Simulation summary

## Ge3Sb4O12 [I-43d]
DFT-r2SCAN results
C11: 81.5 GPa
C12: 13.9 GPa
C44: 40.0 GPa

## Ba4Mn2PtO10 [Cmce]
r2SCAN+U results
C44: 56.4 GPa
C55: 48.9 GPa
C66: 45.1 GPa

## antiperovskite Pr3AlC [Pm-3m]
DFT-r2SCAN results
C11: 127 GPa
C12: 33.2 GPa
C44: 43.6 GPa

## LuAlO3 [Pnma]
DFT-r2SCAN results
C44: 143 GPa
C55: 109 GPa
C66: 175 GPa

## Mg5HfPt6 [Cmmm]
DFT-r2SCAN results
C11: 209 GPa
C12: 99.1 GPa
C13: 122 GPa
C22: 214 GPa
C23: 121 GPa
C33: 184 GPa

## Hf2Nb2Zn [I4/mmm]
DFT-r2SCAN results
C11: 200 GPa
C12: 100 GPa
C13: 101 GPa
C33: 175 GPa
C44: 49.4 GPa
C66: 59.6 GPa

## C7H13NO2S2 [P21]
r2SCAN+rVV10 results
C44: 9.4 GPa
C55: 10.1 GPa
C66: 6.7 GPa
C15: 2.9 GPa
C25: -5.3 GPa
C35: 3.4 GPa

## CaLaPt2Zn4 [Amm2]
DFT-r2SCAN results
C44: 25.8 GPa
C55: 22.6 GPa
C66: 47.3 GPa

## SrGe2P2 [P42mc]
DFT-r2SCAN results
C11: 132 GPa
C12: 14.1 GPa
C13: 26.7 GPa
C33: 106 GPa
C44: 26.5 GPa
C66: 16.3 GPa

## Pd2TaIn [P4/mmm]
DFT-r2SCAN results
C11: 228 GPa
C12: 133 GPa
C13: 143 GPa
C33: 213 GPa
C44: 81.2 GPa
C66: 44.3 GPa

## Sr2InSbO6 [P21/c]
DFT-r2SCAN results
C44: 86.7 GPa
C55: 79.6 GPa
C66: 71.8 GPa
C15: -2.0 GPa
C25: 2.4 GPa
C35: -2.2 GPa

## FeRhGa2 [P4/mmm]
DFT-r2SCAN results
C11: 277 GPa
C12: 89.5 GPa
C13: 122 GPa
C33: 207 GPa
C44: 71.5 GPa
C66: 84.3 GPa